Computed values

Task: estimate the r2SCAN+rVV10 result for the reaction C2H2(g) → C2H2* (addition to dangling bonds; one C atom bonds to each site) at an atom of a step's edge and a top atom bonded to it (bare C and bare Si) on stepped 4H-SiC(0001) surface with bilayer steps, H-terminated except at the reaction site (2.62 nm² cell).
Answer: r(C-C), bond formed, in the product geometry 1.53 angstrom and r(C-Si), bond formed, in the product geometry 1.86 angstrom